Simulation summary

compound	space group	theory	average DOS within approximately ±0.2 eV of the Fermi level [states/eV per atom]	mean carrier speed at the Fermi energy [10⁵ m/s]
ordered W0.5Mo0.5	Cmmm, orthorhombic	PBE	0.539	7.542